We ran transition-state theory on rev-vdW-DF2//r2SCAN+rVV10 on the reaction [C7H5O2]* + MoCl5 → Cl* + [C7H5O2]MoCl4 at a full inhibitor layer of benzoic acid (bound by PhCOOH + NH2* → C7H5O2* + NH3; 4.3 per nm²) on amorphous Si₃N₄ film surface with NH₂ and NH site densities of 4.3 and 4.3 nm⁻², respectively (1.16 nm² cell, gas at 10 Pa) (remark: not checked against measurements; from a constrained structure, not a true saddle; its edge-sharing tetrahedra may be unusually reactive; one patch of a glass that a learned potential made; the slab has a lower form; with estimated vibrations) and found that its log10 of the first-order rate constant for reaction of the adsorbed species, in s⁻¹, at 400 °C is -21.0. When the reaction O-H* + Zr(NMe2)4 → O-Zr(NMe2)3* + HNMe2 (Zr(NMe2)4 = tetrakis(dimethylamido)zirconium) at a full inhibitor layer of acetic acid (bound by AcOH + OH* → C2H3O2* + H2O; 3.4 per nm²) on amorphous SiO₂ film surface with an areal OH density of 4.1/nm² (1.45 nm² cell, gas at 10 Pa) is calculated with transition-state theory on ωB97M-V//r2SCAN+rVV10 (remark: not checked against measurements; from a constrained structure, not a true saddle; one patch of a glass that a learned potential made; the slab has a lower form; with estimated vibrations), the log10 of the first-order rate constant for reaction of the adsorbed species, in s⁻¹, at 250 °C is 2.3. We ran transition-state theory on ωB97M-V//r2SCAN+rVV10 on the reaction O-H* + AlMe2(OiPr) → O-AlMe(OiPr)* + CH4 (AlMe2(OiPr) = isopropoxodimethylaluminium) at a full inhibitor layer of (dimethylamino)trimethylsilane (bound by SiMe3(NMe2) + H* → SiC3H9* + C2H7N; 2.7 per nm²), less one molecule per cell, on amorphous Al₂O₃ film surface with an areal OH density of 7.2/nm² (1.11 nm² cell, gas at 10 Pa) (remark: not checked against measurements; one patch of a glass that a learned potential made; the slab has a lower form; with estimated vibrations) and found that its log10 of the first-order rate constant for reaction of the adsorbed species, in s⁻¹, at 250 °C is 6.7. We ran transition-state theory on HSE06-D3(BJ)//r2SCAN+rVV10 on the reaction Hf(NEtMe)4 → HfC12H32N4(H)* (in which the surface's O-H bond parts, with what it took from the surface in brackets; Hf(NEtMe)4 = tetrakis(ethylmethylamido)hafnium) at a full inhibitor layer of butylphosphonic acid (bound by BuPO3H2 + OH* → PC4H10O3* + H2O; 3.3 per nm²) on amorphous HfO₂ film surface with an areal OH density of 6.7/nm² (1.19 nm² cell, gas at 10 Pa) (remark: not checked against measurements; an unconfirmed saddle; one patch of a glass that a learned potential made; with estimated vibrations) and found that its log10 of the first-order rate constant for reaction of the adsorbed species, in s⁻¹, at 250 °C is -7.2.